Compound & System & Functional & Remark & H–I separation at the saddle point for the bond that forms [Å] & Ti–O separation at the saddle point for the bond that forms [Å] & O–H separation at the saddle point for the bond that breaks [Å] & Ti–I separation at the saddle point for the bond that breaks [Å] & Lower bound on ν$_{imag}$ of the transition state [cm⁻¹] & ZPE(TS) − ZPE(separated reactants) [eV] \\
\hline
methylated amorphous SiO2 (a model of SiOCH), with 2.8 Si-CH3 and 1.4 OH per nm² & reaction O-H* + TiI4 → O-TiI3* + HI, 1.45 nm² cell & r2SCAN+rVV10 & one patch of a glass that a learned potential made; the slab may have a lower form & 1.84 & 1.90 & 1.27 & 3.34 & 737 & -0.16 \\